A C atom (in C2H5Zn; bonded to 3 H and C) of the adsorbed product of the step ZnEt2 → ZnEt* + Et* on clean (100) surface of TiN (adsorbed at a surface density of 0.86 × 10¹⁴ per cm²) was studied in PBEsol ΔSCF on r²SCAN+rVV10 geometries (remark: its lab check passed, but had no case like this; the product may have lower forms), where its C 1s binding energy (referenced to the Fermi level, calibrated to one measured line) equals 285.31 eV.